Simulation summary

Within r2SCAN on r2SCAN+rVV10 geometries, a C atom (bonded to H and 2 C; one of 4 alike) of intact adsorbed benzotriazole on distorted, bare (100) slab of cubic TaN (surface concentration Γ = 0.65 nm⁻²) (remark: the thin slab distorts; the surface is metastable, as it has a lower form) is found to have a net Bader charge of the carbon atom in the ground state of -0.15 e, an atoms-in-molecules (AIM) charge on C with the core vacancy present and its charge counted of -1.25 e, a gain in QTAIM electron population of the adsorbate due to the core hole (exaggerates the charge transfer) of 0.72 and an initial-state C 1s CLS range over like atoms (max − min) of 0.31 eV.
Within LDA, monoclinic (P21/c) Hf0.5Zr0.5O2 with Si on 6.25% of the cation sites and Ce on 6.25% of the cation sites (stress-free, one quasi-random Hf14Zr14Si2Ce2O64 cell) (remark: not checked against measurements; the monoclinic phase is strongly distorted) is found to have a min(a$_{pc}$, b$_{pc}$, c$_{pc}$) of 5.085 Å, a median of the three pseudocubic lattice parameters of 5.100 Å and a largest pseudocubic lattice parameter of 5.312 Å.